First-principles data

| Crystal | Space group | System | Theory | Binding energy of the loosest Na atom [eV] | Voltage for the loosest Na atom [V] | Volume that the loosest Na atom takes up [Å³] | Change of the cell's net moment with one Na atom removed [μB] | Voltage at which the first Na leaves [V] |
|---|---|---|---|---|---|---|---|---|
| triclinic Nb7InNa26O32 | P1 | element: Na | r2SCAN | 1.28 | 1.28 | 12.3 | 1 | 1.28 |
| cubic ordered Na3Ga1.5Al1.5Te2O12 | I-43d | element: Na | r2SCAN | 5.78 | 5.78 | 0.4 | 0.97 | 5.78 |
| NaSiBO4 | Cc | element: Na | r2SCAN | 5.27 | 5.27 | -0.8 | 1 | 5.27 |